DFT results

tetragonal lead titanium oxide, interstitial Ar; r2SCAN (remark: the guest may have taken a host atom's site); Bader charge of the Ar atom (defect charge +4) -0.02 e; Bader charge of the Ar atom (defect charge +2) -0.04 e; Bader charge of the Ar atom (defect charge 0) -0.04 e